We ran PBE on Cu6In3Sc2GaO12 in P-31m, #162 and found that its volume is 14 Å³/atom. When Ge2SSe in Pmc21 is calculated with LDA, the volume is 20 Å³/atom. We ran GFN1-xTB (tight binding) on GeSi2N4 in Cc, #9 and found that its volume is 11 Å³/atom. When TiW3 in Fm-3m, #225 is calculated with MACE-MPA-0 (machine-learned potential), the volume is 16 Å³/atom. We ran PBE on LaScBiAlO6 in R3, #146 and found that its volume is 13 Å³/atom. When Ca3MgF8 in Immm, #71 is calculated with PBE, the volume is 15 Å³/atom. When Ti2PtNiSi2 in P21/m, #11 is calculated with PBEsol, the volume is 14 Å³/atom. We ran LDA on Bi2Sb4Te5Se in P3m1, #156 and found that its volume is 31 Å³/atom.